[HSE06] HfNbN2 in P-6m2, m/n superlattice, m = 3, n = 3: electronic DOS in a window of about ±0.4 eV centered on the Fermi energy = 0.236 states/eV per atom
[rVV10] TiMo3S6Te2 in P3m1: electronic DOS in a window of about ±0.4 eV centered on the Fermi energy = 0.213 states/eV per atom, modulus of rigidity (Hill average) = 26.82 GPa, E_VRH = 68.23 GPa, stiffness matrix element C11 = 164.2 GPa, stiffness matrix element C12 = 45.91 GPa, stiffness matrix element C13 = 13.31 GPa